DFT results

Calculations on MoI$_{3}$ on Mo(110) with rev-vdW-DF2 (remark: a bond is so stretched that an adsorbate may be little more than its pieces; some starts fell apart, so it may be short-lived) yield a shortest bond from adsorbate Mo to surface Mo of 2.44 Å, a shortest bond from adsorbate I to surface Mo of 2.79 Å and a longest Mo-I bond length within the adsorbate of 2.90 Å.